[PBEsol] ZnHg3V4O14 (C2) (remark: doubtful: the cell and its end members may not have kept one structure): energy relative to the composition-weighted average of Zn2V2O7 and Hg2V2O7 in their C2/m forms = 5.006 meV/atom
[r²SCAN] Zn3HgV4O14 (C2) (remark: doubtful: the cell and its end members may not have kept one structure): energy relative to the composition-weighted average of Zn2V2O7 and Hg2V2O7 in their C2/m forms = 7.338 meV/atom